Formula & Symmetry & System & observed & Theory & Calculated electronic band gap [eV] \\
\hline
rock-salt LaN & Fm$\bar{3}$m & - & - & r2SCANh & 0.8 \\
GeTiO$_{4}$ & Cmmm & - & - & mBJ & 2.5 \\
VNi$_{2}$Al & Fm$\bar{3}$m & - & band gap 0 eV (Heusler, a metal, no gap) & HISS & 0.0 \\
orthorhombic CsPbBr3 & Pnma & -1.2% uniaxial strain along [100] & - & r2SCAN meta-GGA & 3.3 \\
Co2Al5 & C2/m & - & - & HSE06 hybrid DFT & 0.0 \\
Ag$_{4}$S$_{3}$ & I4$_{1}$/amd & - & - & HSE06 hybrid DFT & 0.0 \\
AlSe & R3m & - & - & SOGGA11-X & 3.5 \\
Pt$_{7}$Ga & Fm$\bar{3}$m & fixed Rh$_{7}$Ga cell & - & r2SCAN+SOC & 0.0 \\
ZnCd$_{3}$S$_{3}$Se & P3m1 & at 1 gigapascals & - & r2SCAN meta-GGA & 1.2 \\
ScMg$_{2}$ & Cmcm & - & - & r2SCAN meta-GGA & 0.0 \\
Sc$_{2}$RuPd & P4/mmm & fixed Sc$_{2}$RuNi cell & - & HSE06 hybrid DFT & 0.0 \\
GaSb & R-3m & - & GaSb (F-43m): band gap 0.68 eV (300 K) & HSE06 hybrid DFT & 0.5 \\
CdRhNiPb & F$\bar{4}$3m & - & - & HSE06 hybrid DFT & 0.0 \\
NaLiAg$_{2}$HfS$_{4}$ & P$\bar{4}$2m & - & - & MVS & 2.6 \\
ordered Mg$_{0.75}$Zn$_{0.25}$O & C2/m & at 1.5 gigapascals & - & HSE06 hybrid DFT & 5.2 \\
VNb$_{2}$CN$_{2}$ & I4/mmm & - & - & GAM & 0.0 \\
BaRh$_{2}$AsP & I4mm & - & - & DFT (PBEsol) & 0.0 \\
Sr$_{2}$Mg$_{2}$Pd$_{2}$SnGe$_{3}$ & C2 & - & - & HISS & 0.0 \\
chalcopyrite CuGaS2 & I-42d & - & band gap 2.43 eV (chalcopyrite, direct) & HSE06 hybrid DFT & 2.1 \\
ordered K$_{2}$S$_{0.5}$Se$_{0.5}$ & R$\bar{3}$m & - & - & DFT-LDA & 1.9 \\
Sc$_{2}$InN$_{3}$ & P$\bar{3}$m1 & (0001) biaxial strain, ε$_{∥}$ = -3.6%, ε$_{⊥}$ = 0 & - & WC & 0.7 \\
R-Nb$_{2}$O$_{5}$ & C2/m & -3% axial strain in the [001] direction & unstrained Nb2O5 (phase not stated): band gap 3.4 eV (approximate) & HISS & 4.2 \\
Hf$_{3}$PtAl$_{3}$Si$_{2}$ & P$\bar{6}$2m & - & - & DFT (PBEsol) & 0.0 \\
MgNiGa & I4mm & - & - & HISS & 0.0 \\